With HSE06 ΔSCF on r²SCAN geometries, we obtain for a Sn–N defect pair (Sn_Si–N_O) in low quartz (SiO2) (charge -1, atom: N with 1 Si at 1.64 Å and 1 Sn at 1.90 Å, part of the defect) (remark: such values missed their lab check) a N 1s core-level shift with respect to N_O in the -1 charge state of 0.61 eV. With PBEsol ΔSCF on r²SCAN geometries, we obtain for F on O's site next to N on O's site in monoclinic HfO2 (P21/c) (charge 0, on the O site with 3 Hf at 2.04 to 2.14 Å and the O site with 4 Hf at 2.14 to 2.25 Å, atom: N with 4 Hf at 2.11 to 2.19 Å, 1 F at 2.54 Å and 3 O at 2.63 to 2.72 Å, part of the defect) (remark: such values missed their lab check) a N 1s core-level shift with respect to N_O in the -1 charge state of 0.35 eV. With r²SCAN ΔSCF, we obtain for a Ge-for-Si substitution in β-Si3N4 (charge 0, atom: N with 2 Si at 1.72 Å and 1 Ge at 1.82 Å, 1.8 Å from the defect) (remark: such values missed their lab check) a nitrogen 1s core-electron binding energy minus its value at the same site in the defect-free lattice of -0.03 eV, a N 1s core-level binding energy shift relative to the average over N sites in the perfect crystal of 0.07 eV, an initial-state component of the nitrogen 1s XPS chemical shift, referenced to the same crystallographic site in the defect-free host of 0.14 eV and a final-state contribution to the N 1s core-level shift relative to the same site in the perfect crystal of -0.17 eV.